{"compound": "CdAlNO", "space_group": "Pmc21, No. 26", "method": "AM05", "mean electronic dielectric constant ε∞": 5.205, "polarization-averaged long-wavelength refractive index": 2.281}
{"compound": "YHSSe", "space_group": "P21/m, No. 11", "method": "r²SCAN", "mean electronic dielectric constant ε∞": 5.702, "polarization-averaged long-wavelength refractive index": 2.388}
{"compound": "Tl2PtBr5Cl", "space_group": "I4mm, No. 107", "method": "GGA-PBEsol", "remark": "doubtful", "mean electronic dielectric constant ε∞": 5.634, "polarization-averaged long-wavelength refractive index": 2.374}
{"compound": "LiNbO3-type zinc metagermanate", "space_group": "R3c, No. 161", "system": "under uniaxial strain of -2% in the [11-20] direction", "method": "r2SCAN+D3(BJ)", "mean electronic dielectric constant ε∞": 4.258, "polarization-averaged long-wavelength refractive index": 2.063}